HSE06 on r²SCAN geometries predicts that an O atom (bonded to 3 In and 1 Ga at 1.90 to 2.39 Å) in amorphous In-Ga oxide (In:Ga = 2:1) (defect-free, quenched sample 8) (remark: such values missed their lab check; a learned potential made the glass) has a ¹⁷O QCC (C_Q) of -3.45 MHz.